formula; space group; system; theory; result
MgY3Cu8; Cm; -; DFT-PBEsol; DOS within ~0.4 eV of EF 0.597 states/eV per atom
rhombohedral V2CS2; R-3m; Se_S, site fraction 1/14; vdW-DF3-opt1; DOS within ~0.4 eV of EF 0.376 states/eV per atom
tetragonal In6GaBi; P4/mmm; neutral Bi_Ga, 32-atom supercell; DFT-HSE06; DOS within ~0.4 eV of EF 0.442 states/eV per atom
MnAl; Pm-3m; Ta substituting for Al, 1 in 16; DFT-HSE06; "DOS within ~0.4 eV of EF 0.295 states/eV per atom; spin polarization around the Fermi energy -43.37 %; maximum spin magnetic moment on a single atom 3.952 Bohr magnetons"
monoclinic LaRuSi2; P2_1/m; Au_Ru, site fraction 1/8; DFT (LDA); DOS within ~0.4 eV of EF 0.431 states/eV per atom
La2IrRhP2O2; P-4m2; -; optB88-vdW; DOS within ~0.4 eV of EF 0.454 states/eV per atom
cubic RhZnSb; F-43m; Bi_Sb, site fraction 1/8; DFT-HSE06; DOS within ~0.4 eV of EF 0.436 states/eV per atom
Ta3AlC2 MAX phase; -; Sc_Ta (3-fold site), site fraction 1/24; DFT-HSE06; DOS within ~0.4 eV of EF 0.199 states/eV per atom
orthorhombic Sr2PbGe2; Cmmm; neutral Ge_Pb, 30-atom supercell; DFT-HSE06; DOS within ~0.4 eV of EF 0.310 states/eV per atom
monoclinic Ba3Au9Sn2; C2/m; -; DFT-HSE06; DOS within ~0.4 eV of EF 0.285 states/eV per atom
orthorhombic Ir2Si; Pnma; Pt_Ir (site 1 of 2), site fraction 1/16; DFT-r2SCAN; DOS within ~0.4 eV of EF 0.467 states/eV per atom
monoclinic In3GaS4Te2; Cm; N_S (site 4 of 4), site fraction 1/12; DFT-PBEsol; DOS within ~0.4 eV of EF 0.124 states/eV per atom